Calculated properties

| Crystal | Symmetry | Case | Method | Remark | Result |
|---|---|---|---|---|---|
| inward diffusion of Cl at the Al-terminated γ-TiAl(110) surface | - | indices of the four-atom cell, 1.5 Cl atoms/nm², from its most stable site on the surface to that up to 2.15 Å deep | rev-vdW-DF2 + harmonic transition-state theory | not checked against measurements; the saddle leads to a state with a displaced host atom | log₁₀[k(200 °C)/s⁻¹] -29.9; log₁₀[k(300 °C)/s⁻¹] -22.7; log₁₀[k(400 °C)/s⁻¹] -17.5 |
| SiH4* + Cl* → SiH3* + HCl* on Ni/Si-terminated NiSi(111) with 6.9 Cl/nm² precoverage | - | A = 1.16 nm² | harmonic transition-state theory on RPBE//rev-vdW-DF2 | the surface itself rearranges; DFT didn't follow the whole path | 300 °C reverse rate constant per site at unit coverages, log10(k/s⁻¹) -1.6 |
| reaction Ti(CH3CH(CH3)O)4* → Ti(CH3CH(CH3)O)3(CH3C(CH3)O)* + H* on Si/Ti-terminated C54-TiSi2(131) (axes a < b < c) | - | - | harmonic transition-state theory on r2SCAN+rVV10//rev-vdW-DF2 | the same calculation in rev-vdW-DF2 missed its lab check on barriers | log10 of the forward rate coefficient in s⁻¹ at 200 °C 0.6; log10 of the forward rate coefficient in s⁻¹ at 300 °C 2.8; log10 of the forward rate coefficient in s⁻¹ at 400 °C 4.2; 300 °C reverse rate constant per site at unit coverages, log10(k/s⁻¹) 5.2; log₁₀ of the surface reaction probability per collision from the gas phase at 300 °C 0.0 |
| NbN | P-6m2 | Ge impurity, chemical potentials bounded by the elemental phases or spontaneous vacancy formation, competing compounds not considered | optB86b-vdW on r2SCAN geometries | not checked against measurements | Nb-rich equilibrium activation enthalpy of interstitial diffusion, with its most stable site as the zero of energy 8.03 eV; N-rich equilibrium activation enthalpy of interstitial diffusion, with its most stable site as the zero of energy 10.01 eV |
| baddeleyite-type HfO2 | - | titanium-sulfur pair (Ti_{Hf}–S_{O}), charge +1, spin 1/2, on the O site with 3 Hf at a mean 2.08 Å, about C1 symmetry, nucleus: S with 1 O at 2.27 Å, 1 Ti at 2.32 Å and 3 Hf at 2.49 to 2.87 Å, part of the defect and with the most spin | DD-PBE0 on HSE06 geometries | this charge is never the stable one; the isotropic part lacks core polarization | isotropic ³³S hyperfine constant 39.3 MHz; anisotropic ³³S hyperfine parameter b (A∥ = a + 2b) 52.5 MHz |
| amorphous In-Ga oxide (In:Ga = 1:2) | - | O atom (bonded to 2 In and 2 Ga; to 2 In and 1 Ga without the defect; 3.20 Å from the defect) at an O vacancy (charge 0; the missing O was bonded to 2 In and 1 Ga; nearest metals Ga at 1.6 Å, In at 1.7 Å, In at 2.7 Å, In at 2.9 Å and Ga at 3.4 Å) | LAK on r2SCAN geometries | such values missed their lab check; a learned potential made the glass | electric quadrupole coupling constant C_Q of the O-17 nucleus 2.51 MHz |
| beta-Ga2O3 | C2/m | indium-indium pair (In_{Ga}–In_{Ga}), charge 0, on the Ga site with 6 O at 1.94 to 2.07 Å, atom: O with 3 Ga at 1.85 to 1.95 Å, 3.3 Å from the defect | DFT-r2SCAN | - | ground-state Bader charge of O -1.30 e; Δq_Bader(O) relative to the pristine bulk 0.00 e |
| bare AlN(10-10) | - | surface Al atom (bonded to 3 N, and to Cl of the adsorbate; 0.1 Å above the adsorbate-free surface's top heavy atom) beside reacted Cl2 (split into Cl (on Al) and Cl (on N)), coverage 1.08 per nm² | PBEsol ΔSCF on r2SCAN+rVV10 geometries | its lab check passed, but had no case like this; its calibration, in a metal, may not carry over; other products may be lower | binding energy E_b of the aluminum 2p3/2 level with respect to the vacuum level of the surface without adsorbates (calibrated to one measured line) 78.49 eV |
| GaAs | - | tin atom occupying an arsenic lattice site, charge 0, spin 1/2, about C1 symmetry, nucleus: As with 4 Ga at 2.45 to 2.47 Å, 3.99 Å from the atom with the most spin | DFT-HSE06 | probably depends on the cell's size; sensitive to the k-mesh; the isotropic part lacks core polarization; in a test radical the isotropic part was over 25% off the all-electron value | ⁷⁵As isotropic hfcc 16.1 MHz; ⁷⁵As anisotropic hyperfine constant b (A∥ = a + 2b) 17.7 MHz |
| reaction Rh(C2H4)2(acac)* → Rh(CH3C(O)CHC(CH2)O)(C2H4)2* + H* on Rh(211) precovered with 5.6 Al per nm² | - | 1.78 nm² cell, acac: acetylacetonate | optB88-vdW//rev-vdW-DF2 | the same calculation in rev-vdW-DF2 missed its lab check on clean surfaces' barriers; it may split as it lands | activation barrier relative to the adsorbed reactant 0.65 eV |
| amorphous In-Ga-Zn oxide (In:Ga:Zn = 1:4:1) | - | Ga atom (bonded to 4 O; 3.84 Å from the defect) at an O vacancy holding one H (charge +1; as H on metal; the missing O was bonded to 1 In, 2 Ga and 1 Zn; nearest metals Ga at 1.8 Å, Zn at 2.1 Å, Ga at 2.3 Å, In at 2.4 Å and Ga at 3.5 Å) | DFT-r2SCAN | not checked against measurements; a learned potential made the glass; without the cell's charged background, about 0.2 eV higher per unit of positive charge; with the core hole its sign may differ | initial-state Ga 1s binding energy relative to the average for gallium in the defect-free film 0.71 eV; ΔE_B(Ga 1s, initial state) with respect to the same site in the defect-free cell 0.17 eV |
| Ru(0001), with a full layer of H in fcc hollows | - | surface Ru atom (bonded to 2 H and 9 Ru; level with the adsorbate-free surface's top heavy atom; one of 3 alike) beside reacted Hf(NEt2)4 (turned into C16H41HfN4 (with H from the slab, with no bond to the surface)), coverage 0.63 per nm² | PBEsol ΔSCF on r2SCAN+rVV10 geometries | its lab check passed, but had no case like this; other products may be lower | Ru 3d5/2 BE (vs. E_F, one-point calibration to experiment) 279.72 eV; ΔBE(Ru 3d5/2) vs. the substrate peak -0.27 eV |